DFT results

Na1 Sc3 Se4 in P6$_3$/mmc by r²SCAN → formation energy -1.82 eV/atom
Ni5 Rh4 in I4/mmm by GGA-PBEsol → calculated band gap 0.00 eV
Ni1 Sr2 in C2/m, (100) slab by r²SCAN → surface energy 0.34 J/m2
LiNbO3-type LiTaO$_3$ by PBE0 → net magnetic moment 0.00 μB/atom
Cr1 Hg1 O6 Te1 in P312, temperature: 300 by Boltzmann equation in the hybrid HSE06 (remark: without scattering by spins) → mean lattice thermal conductivity in HSE06 at 300 K 5.29 W/(m K), lattice thermal conductivity in its worst direction at 300 K by the Boltzmann equation in HSE06 2.69 W/(m K), ratio of the best direction's lattice thermal conductivity to the worst's at 300 K by the Boltzmann equation in HSE06 2.94
CuMg4O5 in I4/mmm by r²SCAN (remark: the magnetic order is undecided) → net magnetic moment 0.10 μB/atom
SrPtZn in Pnma, (101) surface by r²SCAN → surface energy 0.66 J/m2
Ga1 P1 by G0W0 from r2SCAN → electrons' onset of fast impact ionisation by G0W0 5.98 eV, calculated band gap by G0W0, as the ionisation rates use it 2.40 eV, holes' onset of fast impact ionisation by G0W0 5.5 eV, lifetime of electrons 15 eV above the conduction bottom by G0W0 0.51 fs; vs observed: band gap 2.35 eV (zincblende, 0 K)
Zr6MnBi2 in P-62m by r2SCAN+rVV10 → largest atomic moment 2.97 μB, magnetisation 0.00 T, size of the spin polarisation at Fermi level 0.00 %, lead of parallel spins over the best other order -19 meV per magnetic atom
Cu1 Ir2 Si3 Sr2 in Amm2 by r²SCAN → formation energy -0.53 eV/atom
Ca2HgZnS4 in I-42m by r2SCAN+rVV10 → net magnetic moment 0.00 μB/atom
La1 Mo1 N3 in C2/c by r²SCAN → lattice thermal conductivity along a at 300 K by the Boltzmann equation in r2SCAN 3.11 W/(m K), lattice thermal conductivity along b at 300 K by the Boltzmann equation in r2SCAN 2.76 W/(m K), lattice thermal conductivity along c at 300 K by the Boltzmann equation in r2SCAN 4.59 W/(m K), free path beyond which half of the heat is carried at 300 K by the Boltzmann equation in r2SCAN 16.0 nm, mean lattice thermal conductivity with one isotope of each element at 300 K by the Boltzmann equation in r2SCAN 3.59 W/(m K), share of the heat-carrying phonons' scattering that is by four-phonon collisions at 300 K by the Boltzmann equation in r2SCAN 5.0 %
Cd2 Mg1 Se3 in Imm2 by a fit to the RPA's screening (on r2SCAN's bands) → inverse range of the screening 1.16 Å⁻¹
B1 S4 Sc5 in I4/m by r2SCAN, from the Fermi surface → mean plasma frequency 4.11 eV
Li7TaO6 in R3, gap: HSE06, wavelength: 589, thickness: 500 by r2SCAN with independent particles and HSE06's gap → spread of the onset of absorption between polarisations 0.01 eV, absorption coefficient at 589 nm 0.00 per μm, limiting solar efficiency of a film 500 nm thick 0.0 %, electronic permittivity by independent particles 3.19, Abbe number 41.1
MnPtZn2 in Fm-3m, double counting: fixed, bands: r2scan, kelvin: 600 by r2SCAN+DMFT at 600 K with a fixed double counting, paramagnetic, with an assumed rate for phonons → resistivity at 600 K by DMFT 180 μΩ cm, paramagnet's Seebeck coefficient at 600 K by DMFT 4 μV/K
barite-type BaSeO$_4$ by r²SCAN → calculated Kane energy of the transition across the least direct gap 0.10 eV
La3BiTe2 in P-3m1, (01-12) surface by r²SCAN → work function 2.93 eV
Fe7 O20 P4 in P-1 by Boltzmann equation in r2SCAN+U → share of the lattice thermal conductivity that is tunnelling between modes at 300 K by the Boltzmann equation in r2SCAN+U 23.52 %, mean width of the phonons, as a share of their frequency, in r2SCAN+U at 300 K 3.1 %
K1 Na8 Tl4 in I4/mmm by the Boltzmann equation for a metal (on r2SCAN's electron-phonon coupling, with PBEsol's spin-orbit correction) → mean free path of electrons at 300 K in r2SCAN, with any correction for spin-orbit coupling 5.9 nm, phonon-limited resistivity at 300 K in r2SCAN, with any correction for spin-orbit coupling 44.78 μΩ cm, resistivity at 300 K of a square wire 8 nm wide in r2SCAN, with any correction for spin-orbit coupling 40.1 μΩ cm, Drude lifetime of the electrons at 300 K in r2SCAN, with any correction for spin-orbit coupling 7.4 fs, ratio of the highest to the lowest resistivity by direction in r2SCAN, with any correction for spin-orbit coupling 2.35, phonon-limited resistivity at 300 K along the best direction in r2SCAN, with any correction for spin-orbit coupling 27.65 μΩ cm
Mg1 O1 by G0W0 from r2SCAN, with spin-orbit coupling where it matters, averaged at 300 K, over all directions → mean hole mass by G0W0 2.26 mₑ
chalcopyrite MgSiAs$_2$, bands: hse06, direction: fastest, kelvin: 600, field: 100, length: 50, height: 0.05 by ensemble Monte Carlo (on r2SCAN's valleys corrected by HSE06, with an input set by hand) (remark: with an input chosen by hand) → maximum drift velocity of electrons at 600 K 0.462 10⁷ cm/s, field at which electrons reach 90% of their maximum velocity at 600 K 97 kV/cm, fall of the electrons' velocity between the field of its maximum and twice that field at 600 K 8 %, drift velocity of electrons at 100 kV/cm and 600 K 0.42 10⁷ cm/s, mean energy of electrons at 100 kV/cm and 600 K 0.173 eV, mean velocity of electrons over their first 50 nm at 100 kV/cm and 600 K 0.43 10⁷ cm/s
Cu2 S4 Sn1 Zn1 in I-4 by AMSET without the carriers' screening of phonons (r2SCAN's bands fitted to HSE06's, with spin-orbit coupling) → share of polar phonons in the pure crystal's scattering of electrons at 600 K 93 %, ratio of the best axis's peak power factor with electrons at 600 K by AMSET to the worst axis's at that doping 1.2, peak power factor with electrons at 600 K by AMSET along the best axis 7.8 μW/(cm K²), conductivity with 10¹⁹ electrons per cm³ at 600 K by AMSET 214 S/cm, mobility with 10¹⁹ electrons per cm³ at 600 K by AMSET 133 cm²/(V s)
As4 Be1 Cd1 Ge2 in I-4 by r2SCAN+rVV10 → bulk modulus 70 GPa
Zr3GeO in Cmcm by r²SCAN → plasma energy in r2SCAN 3.01 eV, resistivity at 300 K of a square wire 8 nm wide in r2SCAN 47.8 μΩ cm, phonon-limited resistivity at 77 K by Ziman's formula in r2SCAN 4.98 μΩ cm, Drude lifetime of the electrons at 300 K in r2SCAN 13.0 fs, rise of the phonon-limited resistivity with temperature at 300 K 0.388 % per K, ratio of the highest to the lowest resistivity by direction in r2SCAN 3.14
Sc2ZnGa5 in Pbam by r²SCAN → density 6.30 g/cm³, energy above competing phases -10 meV/atom, cohesive energy 3.48 eV/atom, states at Fermi level 0.30 per eV per atom
S3 Sb2 in Pnma by MPB, on r2SCAN with the gap of HSE06 (remark: the shortest wavelength that was tried) → shortest wavelength at which a waveguide's dispersion is anomalous 819 nm
Sc2GeSe in P4/mmm by r2SCAN+rVV10 → density 4.90 g/cm³, energy above competing phases 20 meV/atom, cohesive energy 5.22 eV/atom, states at Fermi level 0.23 per eV per atom
Mg2 O4 Pb1 in Imma by r²SCAN (remark: with spin-orbit coupling) → energy above competing phases 44 meV/atom
wurtzite MgTe in P63mc by a calculation of effective masses (r2SCAN on HSE06's structure, without spin-orbit coupling) → holes' distance to the next band at their edge 0.02 eV
orthorhombic MoF$_6$ by r2SCAN+rVV10 → density 3.72 g/cm³, energy above competing phases -379 meV/atom, cohesive energy 4.32 eV/atom; vs observed: density 3.519 g/cm³ (orthorhombic, 77.16 K)
tetragonal SiS$_2$ in I-42d, (110) slab by r²SCAN → ionization energy 7.03 eV